Task: estimate the SevenNet-0 (machine-learned potential) result for IrNiSi$_2$ (space group Pmn2$_1$, #31) (remark: doubtful: it relaxed to a cell whose proportions differ from the given one's by over 8%).
Answer: shear modulus (Hill average) 44.10 GPa, Young's modulus (Hill average) 121.7 GPa, Poisson's ratio (Hill average) 0.380, longitudinal speed of sound in a polycrystal 4.886 km/s, transverse speed of sound in a polycrystal 2.153 km/s and elastic Debye temperature 304.6 K

Task: estimate the SevenNet-0 (machine-learned potential) result for Ba$_2$O$_6$PbTi (space group P4/mmm, #123) (at 2.5 GPa).
Answer: volume 14.5 Å³/atom

Task: estimate the AM05 result for Cr$_2$P$_4$TaW (space group Amm2, #38).
Answer: formation energy -0.63 eV/atom

Q: What does MS2 give for CdMgO$_6$Sn$_2$ (space group R3, #146) (at 16 GPa)?
A: The hole mass (harmonic mean over directions) is 2.155 m_e.